DFT results

- trigonal ReTe2 (#164): DFT (LDA) DOS near E_F (about ±0.2 eV) 0.881 states/eV per atom, average band velocity magnitude at E_F 2.649 10⁵ m/s, spin polarisation near the Fermi level 45.62 %, highest spin magnetic moment among all atomic sites 0.825 μB
- monoclinic Ti8Si5Ge3 (#6), uniaxial strain ε = +3% along [010]: DFT-PBE volume per atom 15.6 Å³/atom
- orthorhombic AlIn4P4As (#44): DFT-PBE enthalpy of formation -0.29 eV per atom
- orthorhombic WTeO3Se3 (#35): DFT (LDA) largest W–ligand distance in the first coordination shell 1.832 angstrom